{"formula": "Cd4ZnSTe4", "sg": "Cm", "xc": "PET-OMAD-S (machine-learned potential)", "lowest optical phonon at the zone centre (negative if imaginary) [cm⁻¹]": 31.37}